First-principles data

When a neutral lanthanum interstitial in tetragonal LaRuCoB<sub>2</sub> (space group I-4m2) (25-atom host supercell, chemical potentials taken from the elemental phases) is calculated with AM05 (remark: doubtful: it includes the strain energy of another functional's geometry), the energy of formation is 3.25 eV.

When a neutral Ag-on-In antisite in SrAg2InGa (space group Imm2) (25-atom cell) is calculated with r2SCAN, the average DOS within approximately ±0.4 eV of the Fermi level is 0.440 states/eV per atom.

When orthorhombic ZrPt<sub>4</sub>Pd(010) surface (space group Cmcm) (slab thickness = 17.8 Å) is calculated with HSE06, the average DOS within approximately ±0.2 eV of the Fermi level is 0.494 states/eV per atom.

We ran PBEsol on a mercury atom occupying a gallium lattice site (site 1 of 2) in tetragonal Ga<sub>3</sub>Al<sub>4</sub>As<sub>7</sub> (space group I-4m2) (substitution level 1/6) and found that its substitution energy is 1.48 eV.

When the (010) surface of MnBSi (space group P21/m) (4.3 Å film) is calculated with PBEsol, the work function is 4.75 eV.

When a titanium atom occupying a vanadium lattice site (14-fold site) in tetragonal V<sub>3</sub>Cr (space group P4/mmm) (substitution level 1/24) is calculated with HSE06, the average DOS within approximately ±0.4 eV of the Fermi level is 1.003 states/eV per atom.

When a neutral Rh vacancy in Nb4Rh (space group R-3m) (35-atom cell) is calculated with HSE12, the average DOS within approximately ±0.4 eV of the Fermi level is 0.577 states/eV per atom.

We ran SevenNet-0 (machine-learned potential) on Si2GeO6 (space group Cm) and found that its Voigt–Reuss–Hill shear modulus is 116.2 GPa, its Hill-averaged Young's modulus is 293.5 GPa, its ΔE<sub>mix</sub> vs. C2/m GeO<sub>2</sub> and C2/m SiO<sub>2</sub> is 24.83 meV atom⁻¹, its Poisson's ratio (Hill) is 0.262, its polycrystalline P-wave velocity is 8.872 km s⁻¹ and its aggregate shear-wave velocity V<sub>S</sub> is 5.035 km s⁻¹.

We ran PBEsol on orthorhombic Sc<sub>2</sub>IrCoGa<sub>4</sub> (space group Amm2) and found that its average DOS within approximately ±0.2 eV of the Fermi level is 0.686 states/eV per atom, its Voigt–Reuss–Hill shear modulus is 42.91 GPa, its Hill-averaged Young's modulus is 115.7 GPa, its Poisson's ratio (Hill) is 0.348, its polycrystalline P-wave velocity is 4.752 km s⁻¹ and its aggregate shear-wave velocity V<sub>S</sub> is 2.294 km s⁻¹.

When a neutral selenium vacancy (site 2 of 3) in trigonal ordered HfS<sub>0.5</sub>Se<sub>1.5</sub> (space group P3m1) (24-atom host supercell, chemical potentials taken from the elemental phases) is calculated with rev-vdW-DF2, the energy of formation is 3.72 eV.

When a silicon atom occupying an antimony lattice site (site 1 of 3) in tetragonal In<sub>2</sub>Ga<sub>3</sub>AlSb<sub>6</sub> (space group P-4m2) (substitution level 1/12) is calculated with BEEF-vdW, the substitution energy is 1.00 eV.

We ran r2SCAN on the (001) surface of TaNb2O6 (space group P42/mnm) (8.7 Å film) and found that its work function is 3.20 eV.

When a neutral tin vacancy (8-fold site) in orthorhombic NbSn<sub>5</sub> (space group Pmma) (24-atom simulation cell) is calculated with PBEsol, the average DOS within approximately ±0.4 eV of the Fermi level is 0.534 states/eV per atom.

We ran r2SCAN+D3(BJ) on a free-standing 2D crystal of rhombohedral Sn<sub>3</sub>S<sub>4</sub>Se<sub>2</sub> (space group R3) (3L) and found that its harmonic average of the effective mass of holes over crystal directions is 0.530 mₑ.

We ran LDA on rhombohedral LaAuO(11-20) surface (space group R-3m) (slab thickness = 10.1 Å) (remark: doubtful: it includes the strain energy of another functional's geometry) and found that its surface energy is 0.88 J m⁻².

When an antimony atom occupying a silicon lattice site (site 4 of 7) in monoclinic Si<sub>7</sub>C<sub>3</sub> (space group Cm) (substitution level 1/21) is calculated with SG4, the substitution energy is 1.66 eV.

We ran r2SCAN on tetragonal SrSc<sub>2</sub>In<sub>3</sub>(101) surface (space group P4/mmm) (slab thickness = 13.8 Å) and found that its average distance from each atom to its closest neighbor is 3.094 Å, its geometric slab thickness excluding atomic radii is 12.26 Å and its shortest interatomic distance is 2.922 Å.

When a neutral arsenic interstitial in trigonal BaVAsO<sub>6</sub> (space group P312) (27-atom simulation cell) is calculated with PBEsol+DMFT, the largest persistent d-electron local moment in the paramagnet is 0.980 μB and the largest instantaneous d-electron local moment is 1.558 μB.

When a free-standing 2D crystal of monoclinic ordered SnS<sub>1.6</sub>Se<sub>0.4</sub> (space group C2/m) (1 monolayer) is calculated with r2SCAN+D3(BJ), the energy of cleavage is 0.29 J m⁻².

When triclinic Ca<sub>4</sub>GeTe<sub>3</sub>Se<sub>2</sub> (space group P1) is calculated with HSE06, the Te–neighbour distance averaged over the 6 closest atoms is 3.133 Å.

When the (11-20) surface of ScHf2N3 (space group P-3m1) (9.5 Å film) is calculated with r2SCAN, the average distance from each atom to its closest neighbor is 2.178 Å, the geometric slab thickness excluding atomic radii is 7.939 Å and the shortest interatomic distance is 2.090 Å.

When tetragonal Ca<sub>2</sub>MgAg<sub>4</sub>Al<sub>3</sub> (space group P-4m2) is calculated with LDA, the average DOS within approximately ±0.4 eV of the Fermi level is 0.518 states/eV per atom.

We ran r2SCAN on a film with its surfaces parallel to the (001) planes of TiRh (t ≈ 8 Å, outermost Rh atoms replaced with Ni) and found that its average DOS within approximately ±0.2 eV of the Fermi level is 0.820 states/eV per atom.

We ran HSE06 on monoclinic Sr<sub>3</sub>Au<sub>2</sub>Ga<sub>4</sub>(010) surface (space group C2/m) (slab thickness = 9.0 Å) and found that its computed energy band gap is 0.00 eV.